Computed values

Formula  Symmetry  Method  ΔEf [eV/atom]
trigonal NbMo3Se2Te6  P3m1, trigonal  BEEF-vdW  -0.4